Simulation summary

## trigonal O6 Sn2 Zr1 (P-31m)
SevenNet-l3i5 (machine-learned potential) results
minimum optical phonon frequency ω_min at the Γ point (imaginary modes negative): 95.96 1/cm

## tetragonal Ca1 Ge1 N1 (P4/nmm), under uniaxial strain of +3% in the [001] direction
MACE-MPA-0 (machine-learned potential) results
minimum optical phonon frequency ω_min at the Γ point (imaginary modes negative): 110.1 1/cm